Calculated properties

## the coincidence interface of Ir(111) with two sheets of graphene, matched at 13:16 surface cells, rotated by 13.9°, graphene strained by -0.5% and -0.5%
r²SCAN+rVV10 results
remark: not checked against measurements; an idealized interface
cleavage work within the iridium, leaving the interfacial iridium layer attached: 6.01 J/m^2